Within hybrid DFT (HSE06), La$_4$NiIn$_3$ (Pmm2, #25) is found to have a theoretical energy gap of 0.00 eV.
NiGe (P2$_1$3, #198) (on the lattice of NiSi) was studied in MS1, where its theoretical energy gap equals 0.00 eV.
LiH4WNS4 (I-4) was studied in rVV10, where its theoretical energy gap equals 1.78 eV.
Pb4MgS5 (R-3m) was studied in DFT (r2SCAN), where its theoretical energy gap equals 0.59 eV.
Within AM05, V$_4$Pt (R$\bar{3}$m, #166) is found to have a theoretical energy gap of 0.00 eV.
SrScIr$_4$ (F$\bar{4}$3m, #216) was studied in hybrid DFT (HSE06), where its theoretical energy gap equals 0.00 eV.
Within DFT-PBEsol, LaZr$_3$ (Pmm2, #25) is found to have a theoretical energy gap of 0.00 eV.
Within HISS, Si2Se (Cmcm) (at 2 GPa) (remark: doubtful) is found to have a theoretical energy gap of 0.65 eV.
MgRuPd$_2$ (P4/mmm, #123) was studied in hybrid DFT (HSE06), where its theoretical energy gap equals 0.00 eV.
Within BEEF-vdW, TaCu3 (Fm-3m) is found to have a theoretical energy gap of 0.00 eV.
Nb$_5$WC$_3$ (P3m1, #156) was studied in hybrid DFT (HSE06), where its theoretical energy gap equals 0.00 eV.
Within DFT (LDA), Pb$_3$Sc$_4$O$_9$ (R$\bar{3}$, #148) (on the lattice of Ba3Sc4O9) is found to have a theoretical energy gap of 2.29 eV.